Calculated properties

We ran ωB97M-V//PBE0-D3(BJ) on the gas-phase reaction Nb(NEtMe)5 → NbH(NEtMe)4 + MeN=CHMe (remark: not checked against measurements) and found that its enthalpy of activation, ΔH‡, at T = 298 K for one step is 136.3 kJ/mol, its one-step free-energy barrier, ΔG‡, at T = 298 K and p = 1 bar is 138 kJ/mol, its one-step free-energy barrier, ΔG‡, at T = 500 K and p = 1 bar is 138 kJ/mol and its one-step free-energy barrier, ΔG‡, at T = 700 K and p = 1 bar is 138 kJ/mol.
When a random atom in amorphous In-Ga-Zn-O (In:Ga:Zn = 1:2:1) (non-defective) is calculated with HSE06 ΔSCF on r²SCAN geometries (remark: not checked against measurements; a learned potential made the glass), the highest In 3d core-level shift among 8 sites, relative to the mean In 3d binding energy of the defect-free film is 0.62 eV, the 1σ width of the In 3d core-level shift (CLS) distribution for 8 sites is 0.37 eV, the average In 3d chemical shift for indium bonded to 5 O (5 sites, relative to the mean indium binding energy in the defect-free film) is 0.26 eV, the average In 3d chemical shift for indium bonded to 6 O (3 sites, relative to the mean indium binding energy in the defect-free film) is -0.28 eV, the average O 1s chemical shift from the mean oxygen binding energy in the defect-free film (32 sites) is 0.06 eV and the XPS binding-energy shift of O 1s from the oxygen average in the defect-free film (lowest value among 32 sites) is -0.86 eV.
When rutile TiO2 ((111) film strained 50% of the way to the lattice of WO2, space group C2/c, the ideal rutile cell's axes a ≤ b) is calculated with DFT (LDA) (remark: not checked against measurements), the lattice constant a is 4.635 Å, the unit-cell dimension b is 4.635 Å, the length of lattice vector c is 2.903 Å, the V per formula unit is 31.15 Å^3 and the largest deviation of α, β or γ from 90° is 1.8 °.
We ran DFT-HSE06 on a P substitutional on Dy in cubic dysprosium oxide (Ia-3, #206) (site 8a, first shell 6 × O at 2.28 Å on average, μi = μi(elemental)) (remark: the guest's 4f shell is frozen; not checked against measurements) and found that its E_form (EF at midgap) is 5.36 eV, its most stable charge state with the Fermi level at midgap is 2 e, its E_form at the VBM (q = +2) is -0.12 eV and its E_form at the VBM (q = 0) is 6.56 eV.